First-principles data

Si: the Si(001) surface with 1 B and 2 Ga added, structure a37ada / PBEsol / energy from the start: -0.39 eV